Simulation summary

Calculations on Th₂PoTe (Fm-3m, #225) with r²SCAN yield a net magnetic moment of 0.0 μB per atom. With r²SCAN+rVV10, we obtain for InKGeTe₄ (I222, #23) a net magnetic moment of 0.0 μB per atom. Calculations on ScPdH (P4/nmm) with GGA-PBEsol yield a net magnetic moment of 0.0 μB per atom. Calculations on Sr₂PH (R-3m, #166) with r²SCAN+rVV10 yield a net magnetic moment of 0.0 μB per atom. Calculations on Pt₂Te₃ (P-3m1, #164) with rev-vdW-DF2 yield a net magnetic moment of 0.0 μB per atom. With GGA-PBEsol, we obtain for NbZr₂CN₂ (P3m1, #156) a net magnetic moment of 0.0 μB per atom. With r²SCAN+rVV10, we obtain for tin(IV) iodide (SnI₄) (P-43m, #215) a net magnetic moment of 0.0 μB per atom. With r²SCAN, we obtain for GaAcBaSi₃ (P3m1, #156) a net magnetic moment of 0.0 μB per atom.